DFT results

We ran r²SCAN+rVV10 on Tl(HF)₂(AsF₆)F₂ (P2₁/c) and found that its mean Bader basin volume (Tl) is 14.1 Å³, its mean Bader basin volume (As) is 5.1 Å³, its mean Bader basin volume (H) is 0.9 Å³ and its mean Bader basin volume (F) is 14.4 Å³.

When LaYNi₁₀ (Pmmm) is calculated with r²SCAN, the mean Bader basin volume (La) is 19.1 Å³, the mean Bader basin volume (Y) is 14.1 Å³ and the mean Bader basin volume (Ni) is 13.0 Å³.

We ran r²SCAN on VFe₅Pt₆ (Cmmm) and found that its mean Bader basin volume (V) is 9.3 Å³, its mean Bader basin volume (Fe) is 10.2 Å³ and its mean Bader basin volume (Pt) is 17.8 Å³.

We ran r²SCAN+rVV10 on NH₄CdBr₃ (Pnma) and found that its mean Bader basin volume (N) is 15.0 Å³, its mean Bader basin volume (H) is 3.0 Å³, its mean Bader basin volume (Cd) is 17.1 Å³ and its mean Bader basin volume (Br) is 35.8 Å³.